compound, case, method, remark, result
180° domain wall on the (010) plane of Pca2_1 HfO2, "under a biaxial strain of +1% in the two directions perpendicular to the polar axis, with the tetragonal pattern kept and the polar layers in register", LDA on r2SCAN+rVV10 geometries, "not checked against measurements; may be far too low, as this method favours a form midway through the step", "E_b for whole-wall migration by one step, oxygen staying within its cation tetrahedron 79.8 mJ/m²"
180° domain wall lying on (11-20) in R3c LiTaO3, "Y wall, both axes perpendicular to the polar direction strained by -3%", HSE06 on r2SCAN+rVV10 geometries, not checked against measurements, areal energy barrier for rigid domain-wall motion by one step 40.2 mJ/m²